First-principles data

Q: What does DFT-r2SCAN give for SrCuSF in No. 129?
A: The u_rms,∥c(F, 298 K) is 0.102 Å and the r.m.s. amplitude of thermal vibration of F transverse to the c-axis at T = 298 K is 0.093 Å.